Task: estimate the r²SCAN result for hexagonal IrSrGe (space group P6₃/mmc).
Answer: electron occupation of the 5d subshell per iridium atom 8.3, band center ε_5d − E_F of occupied Ir states -2.55 eV, electron occupation of the 4s subshell per germanium atom 1.6, band center ε_4s − E_F of occupied Ge states -9.13 eV, electron occupation of the 4p subshell per germanium atom 3.1 and band center ε_4p − E_F of occupied Ge states -3.33 eV

Q: What does r²SCAN give for tetragonal AlZn₃Ag₄La₂ (space group P4̄m2)?
A: The heat of formation is -0.28 eV/atom.

Q: What does HSE06 give for monoclinic NpRbF₅ (space group C2/c)?
A: The computed minimum direct band gap is 4.11 eV.

Task: estimate the r²SCAN result for Cr2Pd9Ag (space group P4/mmm).
Answer: computed energy gap 0.00 eV

Q: What does r²SCAN give for orthorhombic AlGa₂Y₃ (space group Pnma)?
A: The computed energy gap is 0.00 eV.

Q: What does r²SCAN give for Ta3InC (space group Cmcm) (remark: metallic, and in good metals electrons carry most of the heat)?
A: The bulk modulus divided by modulus of rigidity is 2.55, the v_l is 4.61 km s⁻¹, the transverse speed of sound is 2.34 km s⁻¹, the Debye-averaged speed of sound is 2.62 km s⁻¹, the T_D is 310 K and the amorphous limit of the lattice thermal conductivity is 0.81 W/(m K).

Task: estimate the r²SCAN+rVV10 shifted to the HSE06 gap result for monoclinic TaYS₄ (space group C2/c).
Answer: computed absorption onset energy minus bandgap 0.18 eV, absorption threshold for vertical transitions at α = 10 μm⁻¹ 2.87 eV, direct-transition absorption coefficient α(589 nm) 0.00 per μm and photovoltaic efficiency limit of a 0.5 μm film from direct optical transitions 12.0 %

Task: estimate the r²SCAN+U result for monoclinic SnCu₂AgF₈ (space group C2/m).
Answer: heat of formation -1.97 eV/atom

Task: estimate the HSE06 result for C9H16O (space group P31).
Answer: computed energy gap 7.15 eV

Task: estimate the r²SCAN result for hexagonal Ni₁₂Gd₂P₇ (space group P6̄).
Answer: incompressibility 183 GPa

Task: estimate the r²SCAN+rVV10 result for the Mössbauer signal from 119Sn nuclei in orthorhombic BiSn₂Au (space group Cmcm).
Answer: average isomer shift relative to CaSnO₃ or SnO₂ 2.43 mm/s

Q: What does r²SCAN give for tetragonal CoHf₄Ge (space group P4/mcc)?
A: The ρλ along the worst axis is 20.7 ×10⁻¹⁶ Ω m² and the transport spin polarization is 3 %.